When ordered Hf0.5Ti0.5TaSi2 (Pmmm) is calculated with DFT-PBE, the calculated electronic band gap is 0.00 eV. When hexagonal GST-147 (P-3m1) (biaxially strained by -2.4% in the (0001) plane, cell otherwise fixed) is calculated with HSE06@PBE (remark: doubtful: the step to a band edge, which was taken from another method's bands, may not hold here), the calculated electronic band gap is 0.27 eV. Experimentally, GeSb4Te7 (amorphous) has an optical gap of 0.5 eV (film, optical transmission). We ran HSE06@PBE on ordered Ge0.75Si0.25O2 (C2/m) and found that its calculated electronic band gap is 4.29 eV. When wurtzite GaN (P63mc) is calculated with GW (G0W0@PBE), the calculated electronic band gap is 2.75 eV. In experiments on it, the band gap is 3.4 eV (bulk).